Simulation summary

NbN (Fm-3m), under a constant hydrostatic tension of 2 GPa, in tension along [111], other stresses relaxed, stress and strain counted from the hydrostatic state / r2SCAN (remark: in r2SCAN the structure is unstable, or nearly so, even before it's strained) / deformation enthalpy at 15% elongation 124.5 meV per atom / deformation enthalpy at 17.5% elongation 167.4 meV per atom / deformation enthalpy at 20% elongation 220.8 meV per atom / deformation enthalpy at 22.5% elongation 285.4 meV per atom / deformation enthalpy at 25% elongation 361.4 meV per atom / deformation enthalpy at 27.5% elongation 448.3 meV per atom
ruthenium monosilicide (Pm$\bar{3}$m), constant hydrostatic P = 8 GPa, tension ∥ [100], other σ$_{ij}$ relaxed, σ and ε referenced to the state under P alone / r2SCAN / deformation enthalpy at 1% elongation 1.9 meV per atom / deformation enthalpy at 2.5% elongation 11.5 meV per atom / deformation enthalpy at 5% elongation 43.3 meV per atom / deformation enthalpy at 7.5% elongation 90.4 meV per atom / deformation enthalpy at 8.8% elongation 117.1 meV per atom
cobalt aluminide (Pm$\bar{3}$m), (110)[001] shear test under a steady hydrostatic tensile preload of 2 GPa, otherwise free to deform, stress and strain zeroed after preloading / r2SCAN (remark: run without spin, though a magnetic state lies lower at the highest stress) / strain enthalpy ΔH at shear strain γ = 1.4% 1.1 meV per atom / strain enthalpy ΔH at shear strain γ = 3.5% 6.9 meV per atom / strain enthalpy ΔH at shear strain γ = 7% 27.2 meV per atom / strain enthalpy ΔH at shear strain γ = 10.5% 59.5 meV per atom / strain enthalpy ΔH at shear strain γ = 14% 102.2 meV per atom / strain enthalpy ΔH at shear strain γ = 17.5% 153.0 meV per atom